- B2 MgAu in Pm-3m, No. 221, (1 1 0) facet, 20.8 Å film: PBE+D3 electronic DOS in a window of about ±0.2 eV centered on the Fermi energy 0.299 states/eV per atom
- L12 TiZn3, (1 1 1) facet, 4.5 Å film: DFT-PBEsol (remark: doubtful) electronic DOS in a window of about ±0.2 eV centered on the Fermi energy 0.657 states/eV per atom
- MnP-type NiSi in Pnma, (001) surface, 8.3 Å film: DFT (r2SCAN) electronic DOS in a window of about ±0.2 eV centered on the Fermi energy 0.443 states/eV per atom
- Co6Pd in C2/m, No. 12, (1 0 0) facet, 4.2 Å film: DFT-PBE electronic DOS in a window of about ±0.2 eV centered on the Fermi energy 1.046 states/eV per atom, spin polarization near the Fermi level -70.97 %, largest local magnetic moment (spin contribution) 1.949 μ_B
- hcp gold in P63/mmc, No. 194: DFT-PBE electronic DOS in a window of about ±0.2 eV centered on the Fermi energy 0.304 states/eV per atom, Fermi velocity averaged over the Fermi surface 12.97 10⁵ m/s
- TaNbC2 in P-6m2, (11-20) surface, 5.5 Å film: DFT (r2SCAN) (remark: doubtful) electronic DOS in a window of about ±0.2 eV centered on the Fermi energy 0.231 states/eV per atom
- TiIrSi2 in Pmc21, No. 26, (0 1 0) facet, 9.3 Å film: DFT (LDA) electronic DOS in a window of about ±0.2 eV centered on the Fermi energy 0.711 states/eV per atom
- MoRu in P-6m2, No. 187, (11-20) facet, 9.7 Å film: DFT-PBE electronic DOS in a window of about ±0.2 eV centered on the Fermi energy 1.066 states/eV per atom
- oP10-chromium tetraboride, (0 1 0) facet, 8.2 Å film: DFT (r2SCAN) electronic DOS in a window of about ±0.2 eV centered on the Fermi energy 0.292 states/eV per atom
- RuIr2 in P-3m1, No. 164, (0001) facet, 20.1 Å film: PW91 electronic DOS in a window of about ±0.2 eV centered on the Fermi energy 1.022 states/eV per atom
- TiPtSi2, (010)-oriented film, about 9 Å thick (on the ordered crystal's own axes), with Ge for the outermost Si: DFT-PBEsol electronic DOS in a window of about ±0.2 eV centered on the Fermi energy 0.618 states/eV per atom
- Hf2ZrC3 in P-3m1, No. 164, (10-10) facet, 11.3 Å film: DFT-PBEsol electronic DOS in a window of about ±0.2 eV centered on the Fermi energy 0.485 states/eV per atom
- h-zirconium ruthenium phosphide, (10-10) facet, 16.7 Å film: DFT-PBEsol electronic DOS in a window of about ±0.2 eV centered on the Fermi energy 0.666 states/eV per atom
- Re3Co, (10-10)-oriented film, about 9 Å thick, with W for the outermost Re: DFT (r2SCAN) electronic DOS in a window of about ±0.2 eV centered on the Fermi energy 1.122 states/eV per atom
- ReSSe in P-3m1, No. 164: PBE+D3(BJ) electronic DOS in a window of about ±0.2 eV centered on the Fermi energy 0.640 states/eV per atom
- B11 ZrAg in P4/nmm, No. 129, (0 0 1) facet, 13.1 Å film: DFT-PBEsol electronic DOS in a window of about ±0.2 eV centered on the Fermi energy 1.026 states/eV per atom